β-Si₃N₄, Mn replacing Si, spin state with total moment 4 μB for defect charge -1 and 5 μB for defect charge -2 / HSE06 / mass-weighted atomic displacement between the relaxed -1 and -2 charge states 1.03 amu^½ Å / maximum ionic displacement between the -1 and -2 charge states 0.11 Å
monoclinic ZrO₂ (P2₁/c), W replacing Zr, spin state with total moment 2 μB for defect charge 0 and 3 μB for defect charge -1 / DD-r2SCAN / mass-weighted atomic displacement between the relaxed 0 and -1 charge states 3.67 amu^½ Å / maximum ionic displacement between the 0 and -1 charge states 0.35 Å
4H-SiC, F replacing C, at the k site of C, total magnetic moment 0 μ_B for q = +1 and 1 μ_B for q = 0 / HISS / mass-weighted atomic displacement between the relaxed +1 and 0 charge states 2.04 amu^½ Å / maximum ionic displacement between the +1 and 0 charge states 0.31 Å
interstitial H near the interface of SiO2 on Si(001) under 1.5% biaxial tension, within amorphous SiO₂, 5.5 Å off interface 1, attached to 1 O in charge state q = +1, to 1 Si in charge state q = -1 / HSE06 (remark: one site in one model; this method missed its lab check; includes rebonding) / ΔQ between the relaxed geometries of charge states +1 and -1 8.4 amu^½ Å